DFT (r2SCAN) run on InGaZnO4 (amorphous), O atom (bonded to 1 Ga and 2 Zn; to 2 Ga and 1 Zn without the defect; 3.43 Å from the defect) at interstitial H (charge -1; as a hydroxyl; nearest metals Ga at 2.5 Å, In at 2.7 Å, In at 2.9 Å, In at 2.9 Å and Zn at 3.0 Å) (remark: such values missed their lab check; a learned potential made the glass; it may ionize in a larger cell; metals trap two of the electrons, and in HSE06 such forms are almost never as stable as charge +1; includes a lasting rearrangement of the glass) finished: quadrupole coupling C_Q of ¹⁷O = 5.59 MHz, field-gradient asymmetry η = 0.46